hcp Cd [P63/mmc], -0.75% biaxial strain in the (10-10) plane by r2SCAN (remark: doubtful) → D(E) averaged from about 0.2 eV below to about 0.2 eV above EF 0.211 states/eV per atom, E_strain 0.792 meV atom⁻¹
cubic CTa, under 12 GPa by PBE → D(E) averaged from about 0.2 eV below to about 0.2 eV above EF 0.296 states/eV per atom, average electron speed at the Fermi level 9.977 10⁵ m/s
Ir₃Zr [Pm3̄m, No. 221], constrained to the TaIr₃ lattice by LDA → D(E) averaged from about 0.2 eV below to about 0.2 eV above EF 0.626 states/eV per atom, average electron speed at the Fermi level 5.687 10⁵ m/s
Ni3CuIn2 [P-6m2], on the lattice of Ni3AgIn2 by PBE → D(E) averaged from about 0.2 eV below to about 0.2 eV above EF 0.594 states/eV per atom
AgTi₂ [I4/mmm, No. 139], +3% (001) biaxial strain by r2SCAN → D(E) averaged from about 0.2 eV below to about 0.2 eV above EF 0.439 states/eV per atom, average electron speed at the Fermi level 4.273 10⁵ m/s, isotropically averaged Drude plasma energy 3.660 eV, basal-plane Drude plasma energy ħω_p 3.511 eV, Drude ħω_p (c-axis component) 3.940 eV, ρ0λ averaged over transport directions 17.37 10⁻¹⁶ Ω m²
NaAlSi [P4/nmm] by PBE → D(E) averaged from about 0.2 eV below to about 0.2 eV above EF 0.137 states/eV per atom
rocksalt CZr [Fm3̄m, No. 225] by PBEsol → D(E) averaged from about 0.2 eV below to about 0.2 eV above EF 0.153 states/eV per atom, average electron speed at the Fermi level 5.575 10⁵ m/s, Hill shear modulus 170.2 GPa, Young's modulus E in the Hill approximation 411.8 GPa, single-crystal elastic constant C11 498.2 GPa, single-crystal elastic constant C12 105.9 GPa; vs expt.: shear modulus = 172 GPa (single crystal, 298 K), Young's modulus = 400 GPa (ceramic, typical value), C11 = 470 GPa (rock salt (B1)), C12 = 98.7 GPa (single crystal, 298 K, carbon-deficient, ZrC0.89 to ZrC0.94)
MoTaW₂ [P4/mmm, No. 123] by vdW-DF-cx → D(E) averaged from about 0.2 eV below to about 0.2 eV above EF 0.381 states/eV per atom
fluorite-type H₂La by rSCAN → D(E) averaged from about 0.2 eV below to about 0.2 eV above EF 0.303 states/eV per atom, average electron speed at the Fermi level 5.338 10⁵ m/s
CNNbV [P3m1, No. 156], constrained to the HfNbCN lattice by PW91 → D(E) averaged from about 0.2 eV below to about 0.2 eV above EF 0.671 states/eV per atom, average electron speed at the Fermi level 2.964 10⁵ m/s
CSiTi [I4̄m2, No. 119] by PBEsol → D(E) averaged from about 0.2 eV below to about 0.2 eV above EF 0.562 states/eV per atom, isotropically averaged Drude plasma energy 2.895 eV, basal-plane Drude plasma energy ħω_p 2.779 eV, Drude ħω_p (c-axis component) 3.115 eV, ρ0λ averaged over transport directions 15.16 10⁻¹⁶ Ω m², in-plane ρ0 × λ (⊥ c) 15.85 10⁻¹⁶ Ω m²
delta-TiH2 [Fm-3m], +2% biaxial strain in the (001) plane, other dimensions held by r2SCAN → D(E) averaged from about 0.2 eV below to about 0.2 eV above EF 0.554 states/eV per atom, average electron speed at the Fermi level 1.984 10⁵ m/s, isotropically averaged Drude plasma energy 2.832 eV, basal-plane Drude plasma energy ħω_p 2.887 eV, Drude ħω_p (c-axis component) 2.720 eV, ρ0λ averaged over transport directions 12.57 10⁻¹⁶ Ω m²